Calculated properties

r2SCAN+U predicts that Mg2Cr3O8 in P-1 has an electron effective mass of 4.40 mₑ.
r²SCAN gives Cs2Rb3ReO6 in C2/m a shortest Re–O distance of 1.90 angstrom, a shortest Rb–O distance of 2.76 angstrom and a shortest Cs–O distance of 2.84 angstrom.
r²SCAN predicts that Ca3Mg2Zn in No. 123 has a CIELAB lightness L* of 82, a CIELAB red-green coordinate a* of -1, a CIELAB b* of 1 and a chroma C* of 2.
HSE predicts that La5Ti5O17 in Pnnm has a magnitude of the largest Ti magnetic moment within atomic spheres of 0.23 Bohr magnetons.